First-principles data

## GeGa2Te4 (I-4m2), on the lattice of GeSc2Te4
PET-MAD-S 1.6 (machine-learned potential) results
lowest optical phonon at the zone centre (negative if imaginary): -94.18 cm⁻¹

## rutile germanium dioxide (P42/mnm), biaxially strained by +2.25% in the (110) plane, cell otherwise fixed
DFT (PBE) results
lowest optical phonon at the zone centre (negative if imaginary): 164.9 cm⁻¹

## zinc-blende ZnO, biaxially strained by +3% in the (111) plane
DFT (PBEsol) results
lowest optical phonon at the zone centre (negative if imaginary): 352.8 cm⁻¹

## tantalum diselenide, ultrathin sheet, ε_biax = +2% in plane
PET-OMat-S (machine-learned potential) results
lowest optical phonon at the zone centre (negative if imaginary): 129.3 cm⁻¹

## orthorhombic Ti2LaKO6 (Amm2), biaxially strained by +0.5% in the (001) plane
PET-OMAD-S (machine-learned potential) results
lowest optical phonon at the zone centre (negative if imaginary): -74.10 cm⁻¹

## cubic ZnAu3 (Pm-3m)
DFT (PBE) results
lowest optical phonon at the zone centre (negative if imaginary): 63.32 cm⁻¹

## NiAs-type beryllium sulfide
DFT (PBE) results
lowest optical phonon at the zone centre (negative if imaginary): -217.5 cm⁻¹
mean electronic relative permittivity: 9.081
long-wavelength refractive index (mean over directions): 3.014
birefringence (extraordinary less ordinary index): 0.134

## monoclinic titanium orthosilicate (C2)
MACE-MPA-0 (machine-learned potential) results
lowest optical phonon at the zone centre (negative if imaginary): 32.67 cm⁻¹